Computed values

At the r²SCAN-D4/SMD//B3LYP-D4 level, the aqueous oxidation of the Si-Si bond of SiF3-SiF3 (a cluster model of silicon) by peracetic acid (with 3 extra water molecules treated explicitly, 1 mol L⁻¹ etchant, oxidation via a multistep mechanism) (remark: this method missed its lab check; in ωB97M-V/SMD it lies below a neighboring minimum, so is no barrier from that side) shows a relative Gibbs energy of the third transition state (hydrogen transfer, 25 °C, separated reactants = 0) of -12.9 kJ mol⁻¹. At the ωB97M-V/SMD//B3LYP-D4 level, the silicon nitride wet-etch step in which aqueous H3O⁺ breaks the Si-N bond of the model cluster SiF3-NHSiH3 by acid hydrolysis (microsolvated by 3 extra waters, 1 mol/L etchant, associative route) (remark: this method missed its lab check; no saddle was found, so a constrained structure stands in for it) shows a Gibbs free energy of TS3 (Si-N bond cleavage) relative to the separated reactants at 25 °C of 32.3 kJ mol⁻¹. At the ωB97M-V/SMD//B3LYP-D4 level, HF attack on a Ga(OH)2(H2O)-AsH2 cluster representing GaAs with Ga–As bond rupture in aqueous medium (6 additional explicit water molecules, 1 M etchant, pathway in which the metal first binds the incoming group) (remark: this method missed its lab check; in ωB97M-V/SMD it lies below a neighboring minimum, so is no barrier from that side; includes the metal's uptake of water; the metal may hold too few waters) shows a Gibbs free energy of TS3 (Ga-As bond cleavage) relative to the separated reactants at 25 °C of -4.6 kJ mol⁻¹. At the ωB97M-V/C-PCM//B3LYP-D4 level, the aqueous cleavage of the Si-H bond of SiH3-H by water (helped by NH3) (3 further explicit waters, etchant at 1 mol/L, associative path) (remark: this method missed its lab check; in ωB97M-V/SMD it lies below a neighboring minimum, so is no barrier from that side) shows a relative Gibbs energy of the third transition state (hydrogen transfer, 25 °C, separated reactants = 0) of 80.4 kJ mol⁻¹. At the r²SCAN-D4/SMD//B3LYP-D4 level, the silicon nitride wet-etch step in which aqueous H3O⁺ breaks the Si-N bond of the model cluster Si(NH2)2(OH)-NHSiH3 by acid hydrolysis (microsolvated by 6 extra waters, 1 mol/L etchant, associative route) (remark: this method missed its lab check; in ωB97M-V/SMD it lies below a neighboring minimum, so is no barrier from that side) shows a ΔG‡ of TS3 (step with 2 H transfers) with respect to the separated reactants at 25 °C of -33.7 kJ mol⁻¹ and a G(TS4) − G(separated reactants) at 25 °C (TS4 involving 2 H transfers) of -44.4 kJ mol⁻¹. According to LC-ωPBE-D3(BJ)/SMD//B3LYP-D4, the Si–Si oxidation reaction between the HO2⁻ anion and the SiF3–SiH3 molecular cluster model of silicon in water (with 3 extra water molecules treated explicitly, 1 mol L⁻¹ etchant, oxidation via a multistep mechanism) (remark: this method missed its lab check; in ωB97M-V/SMD it lies below a neighboring minimum, so is no barrier from that side) has a Gibbs free energy of TS3 (Si-O bond cleavage) relative to the separated reactants at 25 °C of -28.7 kJ mol⁻¹. According to r²SCAN-D4/SMD//B3LYP-D4, H3O⁺-assisted hydrolysis of Si(OH)2F–OSi(OH)3 (a cluster mimicking SiO2) at the Si–O bond in water (microsolvated by 2 extra waters, 1 mol/L etchant, associative route) (remark: this method missed its lab check; in ωB97M-V/SMD it lies below a neighboring minimum, so is no barrier from that side; probably too high, as the hydronium must stay beside the bond) has a ΔG(TS3, Si–O cleavage + H transfer) vs. separated reactants at 25 °C of 73.3 kJ mol⁻¹. At the LC-ωPBE-D3(BJ)/SMD//B3LYP-D4 level, the aqueous cleavage of the Si-Si bond of Si(OH)3-SiH2CH3 (a cluster model of carbon-doped silicon) by F⁻ (microsolvated by 3 extra waters, 1 mol/L etchant, associative route) (remark: this method missed its lab check; in ωB97M-V/SMD it lies below a neighboring minimum, so is no barrier from that side) shows a relative Gibbs energy of the third transition state (hydrogen transfer, 25 °C, separated reactants = 0) of 67.5 kJ mol⁻¹. At the ωB97M-V/SMD//B3LYP-D4 level, Si(OH)2F–OSi(OH)3 + H2O (aqueous Si–O cleavage, SiO2 cluster model) (with 1 more explicit water, in pure H2O, adduct-forming associative path) (remark: this method missed its lab check; in ωB97M-V/SMD it lies below a neighboring minimum, so is no barrier from that side) shows a Gibbs free energy of TS3 (Si-O bond cleavage) relative to the separated reactants at 25 °C of 50.4 kJ mol⁻¹. According to LC-ωPBE-D3(BJ)/SMD//B3LYP-D4, the aqueous cleavage of the Si-Si bond of Si(OH)3-Si(OH)3 (a cluster model of silicon) by F⁻ (3 further explicit waters, etchant at 1 mol/L, associative path) (remark: this method missed its lab check; in ωB97M-V/SMD it lies below a neighboring minimum, so is no barrier from that side) has a relative Gibbs energy of the third transition state (hydrogen transfer, 25 °C, separated reactants = 0) of 58.3 kJ mol⁻¹. At the r²SCAN-D4/SMD//B3LYP-D4 level, the Si–Si bond-breaking reaction between water and Si(OH)3-Si(SiH3)(GeH3)2 (a cluster representing SiGe) under aqueous conditions (associative mechanism, in pure water, 3 extra water molecules treated explicitly) (remark: this method missed its lab check; in ωB97M-V/SMD it lies below a neighboring minimum, so is no barrier from that side) shows a relative Gibbs energy of the third transition state (hydrogen transfer, 25 °C, separated reactants = 0) of 26.3 kJ mol⁻¹. According to r²SCAN-D4/SMD//B3LYP-D4, the Si-H bond cleavage of cluster SiH(GeH3)2-H (SiGe model) by OH⁻(aq) with N(CH3)4⁺(aq) (microsolvated by 3 additional H2O, c(preassociated etchant) = 1 mol/L, associative path) (remark: this method missed its lab check; in ωB97M-V/SMD it lies below a neighboring minimum, so is no barrier from that side) has a relative Gibbs energy of the third transition state (hydrogen transfer, 25 °C, separated reactants = 0) of 40.1 kJ mol⁻¹. At the r²SCAN-D4/SMD//B3LYP-D4 level, the aqueous cleavage of the Ti-O bond of Ti(OH)F2-OTi(OH)3 (a cluster model of TiO2) by F⁻ (3 further explicit waters, etchant at 1 mol/L, a path on which the metal first binds the new group) (remark: this method missed its lab check; no saddle was found, so a constrained structure stands in for it; includes the metal's uptake of water; the metal may hold too few waters; forms with a further bridge, which can be much lower, were left out) shows a Gibbs free energy of TS3 (Ti-O bond cleavage) relative to the separated reactants at 25 °C of -18.6 kJ mol⁻¹. At the ωB97M-V/SMD//B3LYP-D4 level, the aqueous cleavage of the Si-N bond of Si(NH2)F2-N(SiH3)2 (a cluster model of silicon nitride) by the HO2⁻ anion with its O-O bond intact (microsolvated by 3 extra waters, 1 mol/L etchant, associative route) (remark: this method missed its lab check; the vibrations don't confirm a saddle) shows a free energy of the Si–O bond-forming transition state TS3 relative to the isolated reactants at 25 °C of 3.7 kJ mol⁻¹. At the LC-ωPBE-D3(BJ)/SMD//B3LYP-D4 level, H3PO4 attack on a SiF3-OSiH3 cluster representing SiO2 with Si–O bond rupture in aqueous medium (microsolvated by 4 extra waters, 1 mol/L etchant, associative route) (remark: this method missed its lab check; in ωB97M-V/SMD it lies below a neighboring minimum, so is no barrier from that side) shows a relative Gibbs energy of the third transition state (hydrogen transfer, 25 °C, separated reactants = 0) of 6.9 kJ mol⁻¹. At the LC-ωPBE-D3(BJ)/SMD//B3LYP-D4 level, HF attack on a Zr(OH)3-OZr(OH)3 cluster representing ZrO2 with Zr–O bond rupture in aqueous medium (+1 explicit H₂O, etchant 1 mol/L, metal coordinates the incoming group first) (remark: this method missed its lab check; no saddle was found, so a constrained structure stands in for it; includes the metal's uptake of water; the metal may hold too few waters; forms with a further bridge, which can be much lower, were left out) shows a Gibbs free energy of TS3 (Zr-O bond cleavage) relative to the separated reactants at 25 °C of -22.0 kJ mol⁻¹. According to r²SCAN-D4/SMD//B3LYP-D4, H3PO4 attack on a Ga(OH)2(H2O)-PH2 cluster representing GaP with Ga–P bond rupture in aqueous medium (6 additional explicit water molecules, 1 M etchant, pathway in which the metal first binds the incoming group) (remark: this method missed its lab check; in ωB97M-V/SMD it lies below a neighboring minimum, so is no barrier from that side; includes the metal's uptake of water; the metal may hold too few waters) has a Gibbs free energy of TS3 (Ga-P bond cleavage) relative to the separated reactants at 25 °C of -28.8 kJ mol⁻¹. According to ωB97M-V/C-PCM//B3LYP-D4, the aqueous cleavage of the Si-N bond of Si(NHSiH3)(NH2)2-NH2 (a cluster model of silicon nitride) by water (helped by NH3) (3 further explicit waters, etchant at 1 mol/L, associative path) (remark: this method missed its lab check) has a Gibbs free energy of TS3 (Si-N bond cleavage) relative to the separated reactants at 25 °C of 10.3 kJ mol⁻¹ and a free energy of the product complex with respect to the isolated reactants at 25 °C of -21.6 kJ mol⁻¹. At the ωB97M-V/C-PCM//B3LYP-D4 level, the aqueous cleavage of the Si-N bond of Si(NHSiH3)2(OH)-NHSiH3 (a cluster model of silicon nitride) by the HO2⁻ anion with its O-O bond intact (microsolvated by 3 extra waters, 1 mol/L etchant, associative route) (remark: this method missed its lab check; in ωB97M-V/SMD it lies below a neighboring minimum, so is no barrier from that side) shows a Gibbs free energy of TS3 (Si-N bond cleavage) relative to the separated reactants at 25 °C of 30.8 kJ mol⁻¹. At the LC-ωPBE-D3(BJ)/SMD//B3LYP-D4 level, the aqueous cleavage of the V-O bond of VO(OH)2-OVO(OH)2 (a cluster model of V2O5) by HF2⁻ (3 further explicit waters, etchant at 1 mol/L, a path on which the metal first binds the new group) (remark: this method missed its lab check; in ωB97M-V/SMD it lies below a neighboring minimum, so is no barrier from that side; includes the metal's uptake of water; the metal may hold too few waters; forms with a further bridge, which can be much lower, were left out) shows a relative Gibbs energy of the third transition state (hydrogen transfer, 25 °C, separated reactants = 0) of 6.8 kJ mol⁻¹.